crystal & case & functional & remark & solute binding energy relative to a substitutional site in bulk NiAl, negative if bound [eV] \\
\hline
substitutional Ru on the Al sublattice at the NiAl(110)/N-terminated wurtzite AlN(000-1) coincidence interface & substituting for Al 3.0 Å from the interface plane, one solute atom per 0.93 nm², matched at 8:11 surface cells, rotated by 12.4°, AlN strained by 3.7% and -2.7% & r2SCAN meta-GGA & not checked against measurements; an idealized interface, with no sites tried inside the AlN & -0.34 \\